Simulation summary

Q: What does RPA@r2SCAN give for PdSi2 (I4/mmm)?
A: The ΔHf is 0.14 eV atom⁻¹.

Q: What does TM give for SnPt4S10 (C2/m) (remark: doubtful: it includes the strain energy of another functional's geometry)?
A: The ΔHf is -0.44 eV atom⁻¹.

Q: What does GGA-PBEsol give for Ti3PO2 (P-3m1)?
A: The ΔHf is -1.94 eV atom⁻¹.

Task: estimate the rMS-RPBEl result for Ba4Mg3Cu (P4/mmm).
Answer: ΔHf 0.02 eV atom⁻¹